hafnon (hafnium silicate), Ti_Hf-Si_Hf pair, charge -1, spin 1/2, about Cs symmetry, nucleus: Ti with 7 O at 1.97 to 2.21 Å, part of the defect and with the most spin by PBEsol on HSE06 geometries → N↑ − N↓ in the atom's Voronoi cell 0.894 electrons